crystal	space group	case	method	remark	result
pristine rhodium (111) substrate	-	C atom (in CH3; bonded to 3 H, and to 2 Rh of the surface; one of 2 alike) of reacted SiMe3(NHSiMe3) (split into C4H13NSi2 (on Rh) and 2 × CH3 (on Rh)), coverage 1.01 per nm²	RPBE ΔSCF on r²SCAN+rVV10 geometries	not checked against measurements; other products may be lower	core-level C 1s binding-energy shift (relative to C bonded to 3 H and Si in gaseous SiMe3(NHSiMe3), after adding the adsorbate-free surface's work function) -0.56 eV
amorphous indium-zinc oxide (2:1 In:Zn)	-	H on metal at an O vacancy holding two H (charge +2)	LAK on r²SCAN geometries	such values missed their lab check, which had only other elements; a learned potential made the glass; some sites include a lasting rearrangement of the glass	absolute ²H quadrupole coupling constant C_Q, averaged over 8 sites 0.056 MHz; smallest absolute ²H quadrupole coupling constant C_Q among 8 sites 0.030 MHz; ²H nuclear quadrupole coupling constant C_Q (absolute value, maximum over 8 sites) 0.069 MHz; standard deviation (1σ) of the magnitude of the ²H quadrupolar coupling constant C_Q over 8 sites 0.014 MHz; site-averaged ²H quadrupolar coupling magnitude abs(C_Q) over 5 sites bonded to 2 In 0.056 MHz; ²H quadrupole coupling constant magnitude C_Q averaged over the 3 sites where the ²H bonds to 1 In and 1 Zn 0.056 MHz
first saddle point on the reaction path for Si–O bond rupture by H3PO4 in water-solvated SiF3-OSiF3 (cluster model for SiO2)	-	3 further explicit waters, etchant at 1 mol/L, associative path; at this point: Si-O forms and H transfer	ωB97M-V/SMD//B3LYP-D4	-	Si–O(leaving group) Wiberg bond index 0.70; IAO-derived charge of the silicon center 2.10 e; net atomic charge of the leaving O from IAO population analysis -1.01 e; forming-bond Si–O Wiberg index 0.20
polar Pca2₁ phase of HfO2 with 12.5 cat.% Gd and compensating vacancies on 3.12% of O sites	-	clamped to the polar phase's (001) plane at -2% biaxial strain, in its own lowest orientation, one quasi-random Hf28Gd4O62 cell	r²SCAN	not checked against measurements	energy referenced to the polar Pca21 film -24.0 meV per formula unit
tungsten silicide (WSi2)	-	[1-11] step on the (110) surface, C11b structure, unreconstructed, one layer high, from the vicinal (4 3 -1) surface with terraces 13.7 Å wide, lowest-energy edge termination in PBEsol at midway chemical potentials, whose least coordinated atom is Si with 5 neighbours, stoichiometric	GGA-PBEsol	such dipoles came out smaller than the few measured ones	dipole moment per step-edge period μ_step (positive for a work function decrease) -0.159 D
sapphire (aluminium oxide)	-	Na_Al center, charge 0, spin 1, about C1 symmetry, nucleus: O with 4 Al at 1.84 to 2.05 Å, 2.77 Å from the atom with the most spin	r²SCAN on HSE06 geometries	in a test radical the isotropic part was over 25% off the all-electron value	¹⁷O Fermi contact term -2.23 MHz; anisotropic ¹⁷O hyperfine coupling constant b (A∥ = a + 2b) -2.19 MHz
amorphous SiO2 capacitor with TiN(001) electrodes and 1.7 excess O atoms per nm²	-	H on O's site (2.0 Å into the amorphous SiO2 from the electrode's outer plane; nearest its centre are H at 0.0 Å, Si at 1.5 Å and Ti at 2.1 Å) in a stack	PBEsol on r²SCAN geometries	atoms' shifts narrowly missed their lab check; one small model of the interface	change in initial-state Si 2p binding energy caused by the defect at one atom 1.5 Å from its centre -0.30 eV; change in initial-state Ti 2p binding energy caused by the defect at one atom 2.1 Å from its centre 0.04 eV; change in initial-state O 1s binding energy caused by the defect at one atom 2.4 Å from its centre 0.06 eV; defect-induced initial-state O 1s binding-energy shift for one atom 2.5 Å from the defect center (lower-valued of 2 site types at that distance) -0.26 eV; defect-induced initial-state O 1s binding-energy shift for one atom 2.5 Å from the defect center (higher-valued of 2 site types at that distance) 0.03 eV; change in initial-state O 1s binding energy caused by the defect at one atom 2.6 Å from its centre -0.14 eV
HfO2	Pca21	Ti on Hf's site, charge +1, spin 1/2, about C1 symmetry, nucleus: O with 3 Hf at 2.02 to 2.19 Å, 5.06 Å from the atom with the most spin	HSE	a lower, rearranged state exists; the electron may be partly the host's own	¹⁷O Fermi contact term -2.54 MHz; anisotropic ¹⁷O hyperfine coupling constant b (A∥ = a + 2b) -2.71 MHz; ¹⁷O NQCC 1.86 MHz; EFG asymmetry (V_xx − V_yy)/V_zz 0.39; local spin population from Voronoi analysis 0.015 electrons; net p-electron spin within the atom's projector augmented-wave sphere 0.013 electrons
β-gallia	C2/m	Hf_Ga-Li_Ga associate, in its lowest form at each charge	r²SCAN	the supercell may bias an open shell's anisotropy; not checked against measurements	change in formation energy per unit tensile biaxial strain in the (001) plane for charge state +1 with the Fermi level at the valence band maximum -176 meV/%; rate of change of formation energy with axial tensile strain, stress applied along [100] only, charge +1, electron chemical potential at the valence band maximum -58 meV/%
reaction Si3H8* → SiH3SiH2* + SiH3* on Ni-terminated δ-Ni2Si(100) (axes b < a < c) precovered with 5.7 Cl per nm²	-	1.05 nm² cell	rev-vdW-DF2	this method missed its lab check on clean surfaces' barriers; an adsorbed state may be short-lived; it may split as it lands; only an estimate, as no saddle converged	activation barrier relative to the adsorbed reactant 0.75 eV
amorphous In-Ga-Zn oxide (In:Ga:Zn = 1:1:2)	-	Zn atom (neighbours O at 1.91, 1.92 and 1.99 Å; nearest metal Zn at 2.74 Å; 2.15 Å from the defect) with the most spin in its sphere at an O vacancy with one H 4.3 Å away (charge 0; as H on metal; the missing O was bonded to 2 In and 2 Zn; the metals nearest to the vacant site are Zn at 1.9 Å, In at 2.1 Å, Zn at 2.2 Å, Zn at 2.6 Å and Zn at 3.2 Å)	LAK on r²SCAN geometries	not checked against measurements; a learned potential made the glass; it may ionize in a larger cell; the isotropic part lacks core polarization; this form is never the stable one in HSE06	isotropic HFCC of ⁶⁷Zn 183 MHz; smallest-magnitude principal component of the zinc-67 hyperfine interaction 174 MHz; zinc-67 principal hyperfine parameter A of intermediate magnitude 176 MHz; largest-magnitude principal value of the ⁶⁷Zn hyperfine tensor 199 MHz
Si(001)-(2×1) slab with the remaining surface sites passivated by hydrogen	-	band of the symmetric Si-H stretch of SiH3 bonded to Ge (one mode per cell) at the reacting site after the step SiH3CH3(g) → SiH3* + CH3* (at the two atoms of one dimer (bare Si and bare Ge)), 2.4 nm² cell	r²SCAN+rVV10	not checked against measurements; the product may have lower forms	IR intensity per cell with the field normal to the surface 33 km/mol